Task: estimate the r2SCAN+rVV10 result for the reaction O-H* + Ru(EtCp)(NC4H4) → O-Ru(NC4H4)* + EtCpH (Ru(EtCp)(NC4H4) = (ethylcyclopentadienyl)(pyrrolyl)ruthenium) on amorphous WO3 with an OH density of 4.1 nm⁻², as a model of native W oxide (1.46 nm² cell) (remark: not checked against measurements; one patch of a glass that a learned potential made).
Answer: reaction energy to the adsorbed products, relative to the separated reactants -0.31 eV, energy of the separated products relative to the separated reactants 1.13 eV and ΔE_des (gaseous product) 1.45 eV

Task: estimate the rev-vdW-DF2 result for splitting of SiH2N(CH3)2* into N(CH3)2* + SiH2* on the mixed cobalt/silicon-terminated CoSi(100) surface (remark: not checked against measurements).
Answer: reaction energy at infinite separation of the adsorbed species 0.28 eV

Task: estimate the optB88-vdW//rev-vdW-DF2 result for *MoO2Br2 → *MoOBr2 + *O on Mo3Si(110) (Si-terminated) (remark: this method puts whole depositions too far uphill).
Answer: reaction energy at infinite separation of the adsorbed species 0.08 eV

Q: What does optB88-vdW//rev-vdW-DF2 give for SiBr2CH3_ads → SiBrCH3_ads + Br_ads on silicon-terminated TiSi2(111) with the C54 structure (remark: not checked against measurements)?
A: The reaction energy at infinite separation of the adsorbed species is -0.03 eV.

Task: estimate the rev-vdW-DF2//r2SCAN+rVV10 result for the reaction Ru(dmbd)(CO)2* + H2 → RuH(CO)2(dmbd·H)* on β-Si3N4(0001) with 6.0 OH and 6.0 NH per nm², carrying the product of Ru(dmbd)(CO)3 → Ru(dmbd)(CO)2* + CO (1.50 nm² cell) (remark: not checked against measurements; the slab has a lower form).
Answer: adsorbed-product state energy with respect to the isolated reactants (with annealing of the surface) -0.49 eV

Task: estimate the HSE06-D3(BJ)//r2SCAN+rVV10 result for the reaction OH* + EtSH → SEt* + H2O (EtSH = ethanethiol) on a-HfO2 with an OH site density of 6.7 sites/nm² (1.19 nm² cell) (remark: not checked against measurements; one patch of a glass that a learned potential made).
Answer: reaction energy to the adsorbed products, relative to the separated reactants -0.95 eV, energy of the separated products relative to the separated reactants -0.12 eV, annealed-surface reaction energy, separated reactants to separated products -0.20 eV and ΔE_des (gaseous product) 0.83 eV

Q: What does PBE0-D3(BJ) on r2SCAN+rVV10 geometries give for the reaction Si-CH3 + HCl → Si-Cl + CH4 of one molecule with one Si-CH3 bond in porous OSG (SiCOH) network of composition Si27C18O45H54 with three Si atoms for every two methyl groups (at one 1.84 Å bond picked for a low transition state, with the attacked Si bonded to O at 1.62, O at 1.62, O at 1.63 and C at 1.84 Å, and the leaving C to 3 H and 1 Si at angles of 111°, 111° and 112° to the bond) (remark: the same calculation in r2SCAN+rVV10 missed its lab check on reaction energies; the glass is a bond-switching model)?
A: The ΔE_rxn (vs. free molecule + empty glass, by-product removed to the gas phase, negative = favourable) is -1.01 eV.

Q: What does r2SCAN+rVV10//rev-vdW-DF2 give for the surface reaction CH2C(CH2)OH_ads → CH2C(CH2)O_ads + H_ads on single-crystal Ir(111) (remark: not checked against measurements)?
A: The reaction energy at infinite separation of the adsorbed species is -0.53 eV.

Q: What does RPBE//rev-vdW-DF2 give for the reaction RhCp(CO)2* → Rh(CO)2* + (Cp)* on Rh(211) (remark: this method puts whole depositions too far uphill; a bond is so stretched that an adsorbate may be little more than its pieces)?
A: The reaction energy at infinite separation of the adsorbed species is -0.25 eV.

Task: estimate the r2SCAN+rVV10 result for the reaction [C3H9O3Si]* + HfCp(NMe2)3 → NMe2* + [C3H9O3Si]Hf(C5H5)(NMe2)2* (HfCp(NMe2)3 = (cyclopentadienyl)tris(dimethylamido)hafnium) at a full inhibitor layer of trimethoxy(phenyl)silane (bound by SiPh(OMe)3 → SiC9H13O3* + ½ H2; 1.3 per nm²) on bare W(110) (1.48 nm² cell) (remark: not checked against measurements; a product has no bond to the surface, and might desorb; other bonds change too).
Answer: reaction energy to the adsorbed products, relative to the separated reactants -1.28 eV

Task: estimate the RPBE//r2SCAN+rVV10 result for the reaction SiCl2(g) → SiCl2* (addition to dangling bonds; the Si atom bridges the two sites) at an atom of a step's edge and a top atom bonded to it (bare Si and bare C) on otherwise H-covered 4H-SiC(000-1) with bilayer steps (2.62 nm² cell) (remark: not checked against measurements).
Answer: reaction energy relative to the separated reactants -1.56 eV

Task: estimate the optB88-vdW//rev-vdW-DF2 result for decomposition of adsorbed Co(CH2CHCH)(CO)3 to adsorbed Co(CO)3 and adsorbed CH2CHCH on the Co(0001) surface (remark: this method puts whole depositions too far uphill; a ligand is bound by another atom than usual).
Answer: reaction energy at infinite separation of the adsorbed species -0.14 eV

Q: What does r2SCAN+rVV10//rev-vdW-DF2 give for MoON* dissociation to MoN* and O* on the Mo/N termination of β-Mo2N(001) (remark: this method puts whole depositions too far uphill)?
A: The reaction energy at infinite separation of the adsorbed species is 0.92 eV.

Q: What does RPBE//rev-vdW-DF2 give for the reaction Si(CH3)(OCH(CH2N(CH3)2)(CH3))* → SiOCH(CH2N(CH3)2)(CH3)* + CH3* on Cu(111) (remark: not checked against measurements)?
A: The reaction energy at infinite separation of the adsorbed species is 1.07 eV.

Task: estimate the optB88-vdW//rev-vdW-DF2 result for *SiH2F → *SiH2 + *F on Mo5Si3(110) (Si-terminated) (remark: not checked against measurements).
Answer: reaction energy at infinite separation of the adsorbed species 0.56 eV

Task: estimate the rev-vdW-DF2//r2SCAN+rVV10 result for the reaction MoOF4 → MoOF3* + F* at a full inhibitor layer of acetylacetone (enol) (bound by Hacac → C5H7O2* + ½ H2; 3.3 per nm²), less one molecule per cell, on bare Mo(110) slab (1.54 nm² cell) (remark: not checked against measurements; its electronic state is in doubt).
Answer: reaction energy to the adsorbed products, relative to the separated reactants -2.66 eV

Q: What does rev-vdW-DF2 on r2SCAN+rVV10 geometries give for the reaction Si-C + H2O → Si-OH + H-C of one molecule with one Si-C bond in a-SiCN:H with 39 at.% H (modeled as Si36N22C28H54) (at one 1.92 Å bond picked for a low transition state, with the attacked Si bonded to 2 N and 2 C, and the leaving C to 1 H and 3 Si at angles of 93°, 102° and 146° to the bond) (remark: the same calculation in r2SCAN+rVV10 missed its lab check on reaction energies; the glass is a bond-switching model)?
A: The net reaction energy E_rxn (reference: molecule in vacuum and empty glass matrix, negative values favorable) is -0.80 eV.

Q: What does r2SCAN+rVV10 give for the reaction C5H7O2* + H2 → Hacac + H* at a full inhibitor layer of acetylacetone (enol) (bound by Hacac + OH* → C5H7O2* + H2O; 2.8 per nm²) on Cu2O(100) with a bridging OH density of 5.6 nm⁻², as a model of the native oxide on Cu (1.43 nm² cell) (remark: this method missed its lab check on layers' densities and losses)?
A: The reaction energy to the adsorbed products, relative to the separated reactants is -0.19 eV, the energy of the separated products relative to the separated reactants is 0.47 eV and the ΔE_des (gaseous product) is 0.66 eV.

Task: estimate the rev-vdW-DF2//r2SCAN+rVV10 result for the reaction MoCl5 → MoCl4* + Cl* at a full inhibitor layer of pivalic acid (bound by tBuCOOH + OH* → C5H9O2* + H2O; 3.6 per nm²), less one molecule per cell, on a-Al2O3 with an OH site density of 7.2 sites/nm² (1.11 nm² cell) (remark: not checked against measurements; a surface atom is drawn up, over an unknown barrier; in the adsorbed product the ligand only bridges to the surface; one patch of a glass that a learned potential made; other bonds change too; the slab has a lower form).
Answer: reaction energy to the adsorbed products, relative to the separated reactants -1.84 eV

Q: What does optB88-vdW//r2SCAN+rVV10 give for the reaction phenol → OPh* + H* (by O-H scission, with the H going to the surface's N) on TiN (100), bare (1.16 nm² cell) (remark: not checked against measurements)?
A: The reaction energy to the adsorbed products, relative to the separated reactants is -1.29 eV.

Q: What does HSE06-D3(BJ)//r2SCAN+rVV10 give for the reaction H* + H* → H2(g) (recombinative desorption) with one atom from each of two neighbouring top atoms that aren't dimerised (SiH-H and SiH-H) on H-covered Si(001)-2×1, strained by −3.0% in its plane (2.22 nm² cell) (remark: not checked against measurements)?
A: The overall reaction energy, products separated is 0.16 eV, the ΔE(ads. products), pre-desorption reaction energy is 0.10 eV and the desorption energy of the volatile product is 0.06 eV.

Task: estimate the HSE06-D3(BJ)//r2SCAN+rVV10 result for the reaction O-H* + MoO2Cl2 → O-MoOCl2(OH)* on amorphous MoO3 with 4.1 OH per nm² (a model of molybdenum's native oxide) (1.46 nm² cell) (remark: not checked against measurements; one patch of a glass that a learned potential made).
Answer: adsorbed-product state energy with respect to the isolated reactants (with annealing of the surface) 0.12 eV

Task: estimate the rev-vdW-DF2 on r2SCAN+rVV10 geometries result for the reaction Si-C + HF → Si-F + H-C of one molecule with one Si-C bond in organosilicate glass (SiCOH) with 25% of its bridges as Si-CH2-Si (Si32C16O48H32 model) (mean over 3 typical bonds) (remark: the same calculation in r2SCAN+rVV10 missed its lab check on reaction energies; the glass is a bond-switching model).
Answer: net reaction energy E_rxn (reference: molecule in vacuum and empty glass matrix, negative values favorable) -0.62 eV

Q: What does RPBE//rev-vdW-DF2 give for CoCl2* → CoCl* + Cl* on Co/Si-terminated CoSi2(110) (remark: this method puts whole depositions too far uphill)?
A: The reaction energy at infinite separation of the adsorbed species is -0.76 eV.